crystal, space group, method, result
Zr6ZnGa, P4/mmm, r2SCAN, "electrons per atom (filled shells, Zr 4d) 3.2; band centre from the Fermi level (filled shells, Zr 4d) -1.43 eV; electrons per atom (filled shells, Zn 3d) 9.9; band centre from the Fermi level (filled shells, Zn 3d) -6.82 eV; electrons per atom (filled shells, Ga 4s) 1.2; band centre from the Fermi level (filled shells, Ga 4s) -6.73 eV"
Na4MnTeO6, C2, r2SCAN+U, "electrons per atom (filled shells, O 2p) 5.2; band centre from the valence band top (filled shells, O 2p) -3.24 eV"
YCrTiO5, Pbam, r2SCAN+U, "electrons per atom (filled shells, Y 4d) 1.1; band centre from the valence band top (filled shells, Y 4d) -3.74 eV; electrons per atom (filled shells, Cr 3d) 4.1; band centre from the valence band top (filled shells, Cr 3d) -2.10 eV; electrons per atom (filled shells, Ti 3d) 1.9; band centre from the valence band top (filled shells, Ti 3d) -4.16 eV"
Zr2Ti5Co2Rh, P4/mbm, r2SCAN, "electrons per atom (filled shells, Zr 4d) 3.2; band centre from the Fermi level (filled shells, Zr 4d) -1.63 eV; electrons per atom (filled shells, Ti 3d) 2.9; band centre from the Fermi level (filled shells, Ti 3d) -1.80 eV; electrons per atom (filled shells, Co 3d) 7.9; band centre from the Fermi level (filled shells, Co 3d) -2.29 eV"
Sr2Mg6Zn, C2/m, r2SCAN, "electrons per atom (filled shells, Zn 3d) 10; band centre from the Fermi level (filled shells, Zn 3d) -7.09 eV"
SrLa2Te3, Immm, r2SCAN+rVV10, "electrons per atom (filled shells, La 5d) 2.2; electrons per atom (filled shells, La 4f) 0.2; band centre from the Fermi level (filled shells, La 4f) -2.20 eV; electrons per atom (filled shells, Te 5s) 1.7; band centre from the Fermi level (filled shells, Te 5s) -12.21 eV; electrons per atom (filled shells, Te 5p) 4.7"
CsRb2AlSb2, Ibam, r2SCAN+rVV10, "electrons per atom (filled shells, Cs 5p) 6.0; band centre from the valence band top (filled shells, Cs 5p) -10.11 eV; electrons per atom (filled shells, Rb 4p) 6.0; band centre from the valence band top (filled shells, Rb 4p) -12.22 eV; electrons per atom (filled shells, Al 3p) 2.0; electrons per atom (filled shells, Sb 5s) 1.6"
V4OF11, P1, r2SCAN+U, "electrons per atom (filled shells, V 3d) 2.9; band centre from the valence band top (filled shells, V 3d) -2.87 eV; electrons per atom (filled shells, O 2p) 4.6; band centre from the valence band top (filled shells, O 2p) -4.00 eV; electrons per atom (filled shells, F 2p) 5.6; band centre from the valence band top (filled shells, F 2p) -5.06 eV"